At the HSE06 on r2SCAN geometries level, an H atom (neighbours Ga at 1.57 Å (which has 3 O); nearest O at 2.76 and 2.80 Å) at an O vacancy holding one H (charge +1; as H on metal; the missing O was bonded to 2 Ga and 1 Zn; nearest metals Ga at 1.9 Å, Zn at 2.7 Å, Ga at 3.1 Å, Zn at 3.2 Å and Ga at 3.3 Å) in amorphous InGaZnO4 of low density (5.24 g/cm³) (remark: such values missed their lab check, which had only other elements; a learned potential made the glass) shows a NQCC C_Q for ²H of 0.075 MHz and a quadrupolar asymmetry of 0.04.